Simulation summary

Crystal  Symmetry  Case  Method  Remark  D(E) averaged from about 0.4 eV below to about 0.4 eV above EF [states/eV per atom]
Ta2CN  #123  -  DFT (PBEsol)  -  0.361
Hf2ZrN2  #166  -  DFT (PBEsol)  -  0.429
B20 PtAl  #198  neutral Al-site vacancy, calculated in a cell of 32 atoms  DFT (PBE)  doubtful  0.335
NiAsP  #29  neutral P-site vacancy, calculated in a cell of 24 atoms  DFT (PBEsol)  -  0.287
TaPtSe4  #164  neutral native Ta interstitial, calculated in a cell of 24 atoms  rev-vdW-DF2  -  0.445
TaWMo2P4  Amm2  -  DFT (PBEsol)  -  0.449
TiMoCS  #187  S-site P (next to 6 Mo), 25% P-doped  DFT (PBE)  -  0.499
SrPd2Ge2  #139  -  DFT (PBE)  -  0.545
AlB2-type NbB2  P6/mmm  C substituting for B, under +1.2% of biaxial strain in the (0001) plane, 12.5% C  DFT (PBEsol)  -  0.367
Si6C5Ge  #1  neutral Si-on-C antisite (site 4 of 5), calculated in a cell of 24 atoms  DFT (LDA)  -  0.098
HfTiSe2Te2  #6  -  r2SCAN+D3(BJ)  -  0.346
Ga4Al2N5P  #156  -  DFT (LDA)  -  0.059
HfTaSi  Fmmm  W substituting for Ta, 1 in 12  DFT (PBE)  -  0.553
Pt3PdSi4  #6  -  DFT (r2SCAN)  -  0.240
Mg3LiAu2  #164  -  WC  -  0.285
Li  R-3m  neutral Li vacancy, under +2% of biaxial strain in the (111) plane, 36-atom cell  DFT (PBEsol)  -  0.470